crystal  case  functional  remark  result
diffusion of thorium along the Σ3 (111)[1-10] symmetrical tilt grain boundary in face-centered cubic iridium  -  PBEsol  the same calculation in r2SCAN missed its lab check  migration barrier of the pair of substitutional Th and a vacancy on Ir sites (along [1-10]) 2.51 eV; migration barrier of the pair of substitutional Th and a vacancy on Ir sites (along [11-2]) 2.51 eV
Th diffusion along the coincidence interface of Ir(111) with N-terminated wurtzite AlN(000-1)  4:3 heterointerface supercell, azimuthal angle 30°, misfit strain of 1% and 1% accommodated in AlN  PBEsol  the same calculation in r2SCAN missed its lab check; an idealized interface  migration barrier of the pair of substitutional Th and a vacancy on Ir sites (along [-101]) 3.17 eV; migration barrier of the pair of substitutional Th and a vacancy on Ir sites (along [1-21]) 3.17 eV